* Ca2La3Ir2 [C2/m], (110) surface, 11.2 Å film: r2SCAN ⟨d_NN⟩ 2.801 Å, slab thickness d between the centres of the outermost atoms 9.971 Å, smallest interatomic separation 2.636 Å
* α-GeSe, Mn_Ge, substitution level 1/16: SevenNet-0 (machine-learned potential) (remark: doubtful: it includes the strain energy of another functional's geometry) substitution energy 0.43 eV
* CaNiGe [P4/nmm], (100) face, thickness t = 12.4 Å: r2SCAN E_surf 0.97 J/m^2
* Cu2ZrS3 [C2/m], (001) face, thickness t = 12.8 Å: PBEsol electron affinity χ 4.32 eV